Formula	System	Theory	Remark	Result
wurtzite GaN (10-10) slab model (space group P63mc, 6 cation layers, no substrate)	2×1 slab, coverage of 3 HF per 33 Å² on each face	PBEsol on r²SCAN+rVV10 geometries	not checked against measurements; some molecules are loosely bound and turn easily; sensitive to the arrangement of H	magnitude of the difference between its faces' vacuum levels 0.00 eV
vacuum-separated Hf0.5Zr0.5O2 (100) slab containing 6 cation layers and constructed from the monoclinic structure (space group P21/c)	Hf planes alternating with Zr planes, HCl coverage: 2 per 27 Å² cell on each face	r²SCAN on r²SCAN+rVV10 geometries	not checked against measurements; sensitive to the arrangement of H	magnitude of the difference between its faces' vacuum levels 0.00 eV
substrate-free ZrO2 film 8 cation layers thick, cut parallel to the (201) plane of the antipolar Pbca crystal	orientation given for a 10.1 × 5.3 × 5.1 Å bulk cell, each surface carrying 3 adsorbed H2O per 75 Å²	r²SCAN on r²SCAN+rVV10 geometries	not checked against measurements; sensitive to the arrangement of H	magnitude of the difference between its faces' vacuum levels 0.00 eV
vacuum-separated HfO2 (-101) slab containing 8 cation layers and constructed from the monoclinic structure (space group P21/c)	1 O replaced by NH on each surface per 35 Å² cell	r²SCAN+rVV10	not checked against measurements; sensitive to the arrangement of H	magnitude of the difference between its faces' vacuum levels 0.00 eV; change in ionisation energy from the bare film (from the bulk band edge, mean of both faces) -0.64 eV
a free-standing (100) film of 6 cation layers cut from θ (C2/m) Al2O3	indexed on a 11.8 × 2.9 × 5.6 Å cell, 2×1 cell, with 2 NH3 taken up on each face per 33 Å² cell	PBEsol on r²SCAN+rVV10 geometries	not checked against measurements; some molecules are loosely bound and turn easily; sensitive to the arrangement of H	magnitude of the difference between its faces' vacuum levels 0.00 eV
6-cation-layer α-Ga2O3(0001) slab (corundum, R-3c) in vacuum	orientation given for a 5.0 × 5.0 × 13.4 Å bulk cell, each surface carrying 1 adsorbed HF per 22 Å²	LDA on r²SCAN+rVV10 geometries	not checked against measurements; sensitive to the arrangement of H	magnitude of the difference between its faces' vacuum levels 0.00 eV
a free-standing (110) film of 10 cation layers cut from rock salt (Fm-3m) MgO	2×2 cell, with 1 NH3 taken up on each face per 50 Å² cell	r²SCAN on r²SCAN+rVV10 geometries	not checked against measurements; sensitive to the arrangement of H	magnitude of the difference between its faces' vacuum levels 0.00 eV
unsupported ultrathin film of rutile-phase TiO2 (P42/mnm) consisting of 6 cation planes parallel to (101)	2×1 slab, coverage of 7 H2O per 50 Å² on each face	r²SCAN+rVV10	not checked against measurements; some molecules are loosely bound and turn easily; sensitive to the arrangement of H	magnitude of the difference between its faces' vacuum levels 0.12 eV; change in ionisation energy from the bare film (from the bulk band edge, mean of both faces) -0.09 eV
unsupported ultrathin film of rutile-phase SnO2 (P42/mnm) consisting of 6 cation planes parallel to (100)	2×1 slab, coverage of 2 NH3 per 30 Å² on each face	PBEsol on r²SCAN+rVV10 geometries	not checked against measurements; sensitive to the arrangement of H	magnitude of the difference between its faces' vacuum levels 0.00 eV
a free-standing (111) film of 5 cation layers cut from cubic (fluorite, Fm-3m) CeO2	with 3 H2O taken up on each face per 51 Å² cell	r²SCAN on r²SCAN+rVV10 geometries	not checked against measurements; sensitive to the arrangement of H	magnitude of the difference between its faces' vacuum levels 0.43 eV